Calculated properties

Co2NbSi2 [I4/mmm], in the unit cell of Co2HfSi2 | r2SCAN | mean distance to the nearest neighbour: 2.349 Å | mean distance from the Nb site to its 16 nearest neighbours: 2.940 Å
K2CdGeSe4 [I-42m] | PBEsol | elastic constant C13: 9.79 GPa | elastic constant C33: 71.81 GPa | elastic constant C44: 8.47 GPa | Poisson's ratio (Hill average): 0.279 | longitudinal speed of sound in a polycrystal: 2.979 km/s | transverse speed of sound in a polycrystal: 1.650 km/s
BiSbSeTe2 [P2/m] | SCAN+rVV10 (remark: doubtful: the gap is so narrow that the bands may be crossed or inverted) | theoretical band gap: 0.08 eV
Cd4S3Te [Cm] | r2SCAN | lattice constant a: 15.78 Å | lattice constant b: 4.288 Å | lattice constant c: 7.387 Å | density: 5.058 g/cm³ | mean distance to the nearest neighbour: 2.585 Å | β of the conventional cell: 117.8 °
CsCdYF6 [P312] | PBEsol | bulk modulus: 24 GPa
InScO3 [Imma] | optB88-vdW | hole mass (harmonic mean over directions): 1.071 m_e
TaCuGe [P63/mmc], on the lattice of ZrCuGe | LAK | density of states within about 0.2 eV of the Fermi level: 0.363 states/eV per atom
Li2In2STe3 [C2] | EV93 | theoretical smallest direct gap: 1.925 eV